Calculated properties

With PBE, we obtain for the monoclinic NbW2SiGe5 (010) surface (#8) (7.0 Å thin film) (remark: doubtful: it includes the strain energy of another functional's geometry) a surface energy of 1.72 J/m².
Calculations on Sn-site Sb (Sb(Sn)) in rhombohedral CdSnTe3 (#160) (25% Sb doping) with PBEsol yield a density of states within about 0.4 eV of the Fermi level of 0.582 states/eV per atom.